Simulation summary

formula  symmetry  case  theory  remark  substitution energy [eV]
Y$_{2}$Au$_{2}$Pb  P4$_{2}$/mnm  Ag at the Pb position (Ag$_\text{Pb}$), 1 in 8  PBEsol  -  0.6
Ba$_{2}$Ga$_{3}$Si  Fmmm  In at the Si position (In$_\text{Si}$), 1 in 4  PBEsol  -  0.4
MnCo$_{2}$InN  P2/m  Sn at the In position (Sn$_\text{In}$), 1 in 6  r²SCAN  not the ground state  0.4
InNbO4  P2/c  Pt substituting for In, 1 in 8  LDA  doubtful: it includes the strain energy of another functional's geometry  4.4